Computed values

Hf₄C₂SeS in #187 / DFT-r2SCAN / resistivity times mean free path along worst axis: 54.4 ×10⁻¹⁶ Ω m²
Al₂Ga₃Ti₃ in #47 / DFT-r2SCAN (remark: metallic, and in good metals electrons carry most of the heat) / bulk over shear modulus: 1.46 / longitudinal sound speed: 6.46 km/s / transverse sound speed: 3.87 km/s / mean sound speed: 4.28 km/s / Debye temperature: 511 K / minimum lattice thermal conductivity: 1.3 W/(m K)
FeNiZn in I4mm / DFT-r2SCAN / formation energy: -0.08 eV per atom
Zn₆IrRhBa₂ in #166 / DFT-r2SCAN / reflectance (450 nm): 35 % / reflectance (550 nm): 43 % / reflectance (633 nm): 35 % / reflectance (650 nm): 35 %
La6RhZn5 in Immm / DFT-r2SCAN / elastic constant (C44): 21.8 GPa / elastic constant (C55): 14.4 GPa / elastic constant (C66): 25.6 GPa
Co₃Y₂Si₅ in #72 / DFT-r2SCAN / Curie temperature: 116 K / mean field temperature: 221 K / Curie Weiss temperature: 221 K / magnon bandwidth: 329 meV
Zn₂CaTeO₆ in #146 / r2SCAN shifted to the HSE06 gap / onset of direct absorption at 1 per μm: 4.61 eV / computed onset above band gap: 0.67 eV / onset of direct absorption at 10 per μm: 5.11 eV / direct absorption at 589 nm: 0.00 per μm / efficiency of an ideal solar cell 0.5 μm thick by direct absorption: 0.0 %
lithium lanthanum tetraphosphate (LiLaP₄O₁₂) in #15 / DFT-r2SCAN / electrons per atom (filled shells, O 2p): 5.0 / band centre from the valence band top (filled shells, O 2p): -2.40 eV
CuAgSr₂Se₂F₂ in #115 / DFT-r2SCAN / electrons per atom (filled shells, F 2p): 5.8 / band centre from the valence band top (filled shells, F 2p): -5.71 eV
FeRaLiF₆ in #149 / DFT-HSE06 / computed band gap: 5.37 eV
CmBO₃ in #62 / DFT-r2SCAN / formation energy: -3.18 eV per atom
YbLa₂H₈ in #71 / DFT-r2SCAN / absorption of a small sphere in water (400 to 700 nm): 4.6 μm²/μm³ / absorption of a small sphere in water (700 to 1350 nm): 3.8 μm²/μm³
Al₅Ba₅P in #187 / DFT-r2SCAN / interband ε2 (0.5 eV): 19 / interband ε2 (0.75 eV): 17 / interband ε2 (1 eV): 20 / interband ε2 (1.25 eV): 29 / interband ε2 (1.5 eV): 31 / interband ε2 (2 eV): 18
HgAg₂SF₂ in #63 / DFT-r2SCAN / electrons per atom (filled shells, F 2p): 5.7 / band centre from the valence band top (filled shells, F 2p): -3.47 eV
Mg₂Sr₃ in #127 / DFT-r2SCAN / field gradient Vzz (Mg): -0.43 ×10²¹ V/m² / field gradient's asymmetry (Mg): 0.40 / quadrupole coupling size (Mg): 2.05 MHz / highest NQR line (Mg): 0.598 MHz
AgSeF₅ in #62 / r2SCAN+rVV10 shifted to the HSE06 gap / onset of direct absorption at 1 per μm: 5.48 eV / computed onset above band gap: 0.23 eV / onset of direct absorption at 10 per μm: 6.39 eV / direct absorption at 589 nm: 0.00 per μm / efficiency of an ideal solar cell 0.5 μm thick by direct absorption: 0.0 %
Cu₃Pt₃Mn₂ in #47 / DFT-r2SCAN / electrons per atom (filled shells, Mn 3d): 5.5 / band centre from the Fermi level (filled shells, Mn 3d): -3.11 eV / electrons per atom (filled shells, Pt 5d): 9.2 / band centre from the Fermi level (filled shells, Pt 5d): -3.51 eV / electrons per atom (filled shells, Cu 3d): 9.7 / band centre from the Fermi level (filled shells, Cu 3d): -2.83 eV
ThReI in R-3m / r2SCAN+rVV10 / computed band gap with spin-orbit coupling: 0.00 eV
AgPuO(PO4) in C2/c / DFT-r2SCAN / formation energy: -2.42 eV per atom
RhMg₂Ca in #62 / DFT-r2SCAN / states at the Fermi level: 0.45 per eV per atom
TmPm₂K₃Se₆ in #12 / r2SCAN+rVV10 / volume: 29.2 Å³ per atom
C₈H₈CaO₈ in #2 / r2SCAN with spin–orbit coupling / valence spin splitting: 0.00 meV / valence spin splitting coefficient α: 0.00 eV Å / conduction spin splitting: 0.00 meV / conduction spin splitting coefficient α: 0.00 eV Å
Al₄PtIrCa₂ in #38, Mössbauer hyperfine parameters of 193Ir / DFT-r2SCAN / isomer shift against Ir metal (Ir): 1.22 mm/s
InPbKF₆ in #74 / DFT-r2SCAN / formation energy: -2.74 eV per atom
Ti4CrMn5 in P4/mmm / DFT-r2SCAN / net magnetic moment: 0.42 μB per atom
Ru₃Mn in #194 / DFT-r2SCAN / field gradient Vzz (Mn): -0.57 ×10²¹ V/m² / field gradient's asymmetry (Mn): 0.00 / quadrupole coupling size (Mn): 4.54 MHz / highest NQR line (Mn): 1.36 MHz / field gradient Vzz (Ru): -1.13 ×10²¹ V/m² / field gradient's asymmetry (Ru): 0.77
Al₇La₂ in #164 / DFT-r2SCAN / interband ε2 (0.5 eV): 81 / interband ε2 (0.75 eV): 70 / interband ε2 (1 eV): 42 / interband ε2 (1.25 eV): 39 / interband ε2 (1.5 eV): 36 / interband ε2 (2 eV): 33
TaV2 in P63/mmc / DFT-r2SCAN / interband ε2 (0.5 eV): 64 / interband ε2 (0.75 eV): 55 / interband ε2 (1 eV): 49 / interband ε2 (1.25 eV): 42 / interband ε2 (1.5 eV): 40 / interband ε2 (2 eV): 38
GaFe₅ in #65 / DFT-r2SCAN / field gradient Vzz (Ga): 2.99 ×10²¹ V/m² / field gradient's asymmetry (Ga): 0.46 / quadrupole coupling size (Ga): 12.4 MHz / highest NQR line (Ga): 6.40 MHz
Sr4AsNTe in Cmcm / r2SCAN+rVV10 / electron density of states mass: 0.38 m_e / effective density of conduction states at 300 K: 5.9e+18 per cm³ / distance to the next conduction band: 0.65 eV / hole mass: 0.60 m_e / hole density of states mass: 0.92 m_e / effective density of valence states at 300 K: 2.2e+19 per cm³
Sn₂PaRb₃S₆ in #12 / r2SCAN+rVV10 / elastic constant (C11): 78.5 GPa / elastic constant (C12): 31.5 GPa / elastic constant (C13): 25.5 GPa / elastic constant (C22): 76.4 GPa / elastic constant (C23): 25.3 GPa / elastic constant (C33): 61.6 GPa
HgAg₂Tl₂F₆ in #12 / DFT-r2SCAN / formation energy: -1.53 eV per atom